Computed values

- Cl_O in amorphous In-Zn oxide (In:Zn = 1:3), charge +1, as a chloride ion, with Cl bonded to In at 2.50 Å, Zn at 2.67 Å, In at 2.72 Å, Zn at 2.77 Å: r2SCAN (remark: a learned potential made the glass) highest harmonic frequency from a partial Hessian of the defect atoms only 288 1/cm, Bader effective charge of that Cl -0.67 e